When V₂K₂H₃FCl₄ (Fmmm) is calculated with GGA-PBEsol, the avg. distance from H to its 2 NNs is 1.824 Å.